First-principles data

Task: estimate the r²SCAN on r²SCAN+rVV10 geometries result for a surface Ni atom (bonded to H, 6 Al and 4 Ni, and to Al of the adsorbate; 0.1 Å above the adsorbate-free surface's top heavy atom; one of 2 alike) beside intact adsorbed AlH3(NMe3) on clean NiAl(110) (coverage 1.08 × 10¹⁴ cm⁻²).
Answer: initial-state Bader charge of Ni (no core hole) -1.53 e and final-state Bader charge of Ni, including the core-hole charge -0.68 e

Q: What does r²SCAN+rVV10 give for one Ni atom on free-standing monolayer 1H-MoS2 with one Mo vacancy (where it lands)?
A: The net Bader charge of Ni is 0.59 e, the Hirshfeld-partitioned spin magnetization on Ni is 0.00 Bohr magnetons, the total magnetic moment is 0 Bohr magnetons, the nearest-neighbour Ni–S distance is 2.20 Å and the nearest-neighbour Ni–Mo distance is 2.78 Å.

Q: What does r²SCAN on r²SCAN+rVV10 geometries give for a surface Ni atom (bonded to 4 Si, and to Cl of the adsorbate; 0.1 Å above the adsorbate-free surface's top heavy atom) beside intact adsorbed BCl3 on pristine NiSi(010) in the Pnma setting with b as the smallest lattice parameter (coverage 0.89 × 10¹⁴ cm⁻²) (remark: the thin slab distorts; the surface is metastable, as it has a lower form; at best metastable, as a reacted form is lower)?
A: The initial-state Bader charge of Ni (no core hole) is -0.33 e and the final-state Bader charge of Ni, including the core-hole charge is 0.04 e.

Q: What does DFT (r2SCAN) give for interstitial Ni in amorphous Al$_{2}$O$_{3}$ (charge state +1, averaged over the lowest-energy site in each cell) (remark: a learned potential made the glass)?
A: The net Bader charge of Ni is 0.64 e and the total magnetic moment is 1 Bohr magnetons.

Task: estimate the r²SCAN+rVV10 result for one Ni atom on a substrate-free GaS single layer with an isolated S vacancy in the uppermost S plane (adsorption from the upper side, relaxed).
Answer: net Bader charge of Ni -0.23 e, Hirshfeld-partitioned spin magnetization on Ni 0.00 Bohr magnetons, total magnetic moment 0 Bohr magnetons and nearest-neighbour Ni–Ga distance 2.31 Å

Task: estimate the DFT (r2SCAN) result for Ni migration by the interstitial mechanism in TiC (space group Fm-3m).
Answer: Q$_{Bader}$(Ni), lowest-energy state 0.08 e, magnetic moment of Ni in the lowest-energy state 0.0 Bohr magnetons, ground-state relaxation volume 16.3 Å^3, nearest nickel-carbon separation in the lowest-energy state 1.92 Å and nearest nickel-titanium separation in the lowest-energy state 2.16 Å

Q: What does DFT (r2SCAN) give for vacancy-mediated migration of Ni in TaSi$_{2}$ (space group P6$_{2}$22) (substituting for Ta, as a complex with a vacant Ta site)?
A: The QTAIM (Bader) net atomic charge of Ni at the saddle point is -0.24 e, the transition-state nickel magnetic moment is 0.0 Bohr magnetons, the transition-state relaxation volume is -0.1 Å^3, the d$_{min}$(Ni-Si) at the TS is 2.39 Å and the d$_{min}$(Ni-Ta) at the TS is 2.83 Å.

Q: What does DFT (r2SCAN) give for Ni_i in CDO (SiCOH), CH3/Si = 2/3 (charge state 0, averaged over cells) (remark: the glass is a bond-switching model; a saddle is unconfirmed)?
A: The Bader charge of Ni at the transition state of migration is 0.18 e, the total spin magnetic moment at the top of the migration barrier is 0 Bohr magnetons, the first-neighbor distance of Ni at the saddle point for migration is 1.65 Å and the deformation energy of the glass at the diffusion transition state is 0.81 eV.

Task: estimate the DFT (r2SCAN) result for Ni dissolved interstitially in amorphous silicon nitride SiN:H with 20% H (charge state 0, averaged over cells) (remark: the glass is a bond-switching model).
Answer: Bader charge of Ni at the transition state of migration 0.06 e, total spin magnetic moment at the top of the migration barrier 0 Bohr magnetons, first-neighbor distance of Ni at the saddle point for migration 1.70 Å and deformation energy of the glass at the diffusion transition state 1.22 eV

Q: What does DFT (r2SCAN) give for vacancy-mediated migration of Ni in TaN (space group P$\bar{6}$m2) (substituting for Ta, as a complex with a vacant Ta site)?
A: The Q$_{Bader}$(Ni), lowest-energy state is 0.55 e, the magnetic moment of Ni in the lowest-energy state is 0.85 Bohr magnetons, the ground-state relaxation volume is -6.6 Å^3, the nearest nickel-nitrogen separation in the lowest-energy state is 2.15 Å and the nearest nickel-tantalum separation in the lowest-energy state is 2.62 Å.

Task: estimate the r²SCAN on r²SCAN+rVV10 geometries result for a surface Ni atom (bonded to 9 Ni; level with the surface's top heavy atom; one of 16 alike) of bare Ni(111) slab.
Answer: initial-state Bader charge of Ni (no core hole) -0.03 e, final-state Bader charge of Ni, including the core-hole charge 0.12 e, spin magnetic moment localised on the nickel site in the ground state (GS) 0.79 Bohr magnetons and Ni atomic spin moment (core-hole state) -0.04 Bohr magnetons